Computed values

compound, system, method, remark, quadrupole coupling C_Q of ⁷¹Ga [MHz]
a-InGaZnO4 (cooling rate 3 K/ps), "Ga atom (bonded to 4 O; to 5 O without the defect; 2.45 Å from the defect) at an O vacancy (charge 0; the missing O was bonded to 2 Ga and 2 Zn; nearest metals Ga at 1.5 Å, Zn at 1.8 Å, Zn at 1.9 Å, Ga at 2.4 Å and Zn at 3.5 Å)", LAK on r²SCAN geometries, such values missed their lab check; a learned potential made the glass, -11.9